DFT results

compound	symmetry	theory	remark	result
GaAlB<sub>2</sub>N<sub>4</sub>	R3m, #160	DFT (r2SCAN)	-	lowest q = 0 optical phonon frequency ν<sub>opt</sub> (minus sign if imaginary) 139.6 cm^-1; average κ<sub>L</sub> at 300 K 20.72 W/m-K; κ<sub>L</sub> perpendicular to c at 300 K 23.57 W/m-K; average lattice thermal conductivity of the isotopically pure crystal at 300 K 21.25 W/m-K
antiferroelectric NaCN	Pmmn	vdW-DF3-opt1	-	average volume per atom 15.4 Å^3/atom
CoAg5	P4/mmm	DFT (PBEsol)	-	electronic DOS in a window of about ±0.2 eV centered on the Fermi energy 0.731 states/eV per atom; degree of spin polarisation around E<sub>F</sub> -59.18 %; maximum local spin moment 1.793 μB
CsCdHgGaSe<sub>4</sub>	C2, #5	DFT (PBEsol)	doubtful	average ε<sub>∞</sub> 6.636; zero-frequency electronic refractive index (directional average) 2.576